Computed values

At the r²SCAN level, the Al–Ta complex (Al_Hf–Ta_Hf) in monoclinic hafnium oxide (P2₁/c) (lowest-energy configuration for each charge state) (remark: the supercell may bias an open shell's anisotropy; not checked against measurements) shows a slope of defect formation energy vs. (001) biaxial tensile strain, charge state -1, Fermi level at VBM of 215 meV/% and a strain derivative of the defect formation energy under uniaxial tension along [100], charge state -1, Fermi level at the VBM of -8 meV/%.
At the HSE06-D3(BJ)//r²SCAN+rVV10 level, the reaction O-Ru(C5H5)* + O3 → O-Ru(C5H5O3)* (oxidant's insertion; following O-H* + RuCp2 → O-Ru(C5H5)* + CpH; the grafted Ru is bonded to one O and one OH of the surface) on α-cristobalite SiO₂(101) surface with a single-silanol density of 4.9 nm⁻² (1.63 nm² supercell) (remark: not checked against measurements; a barrierless path may exist; a spin crossing wasn't calculated; its electronic state is in doubt; one determinant describes ozone poorly; the surface has already gained unpaired spins) shows a ΔE‡ (from the adsorbed state) of 0.87 eV.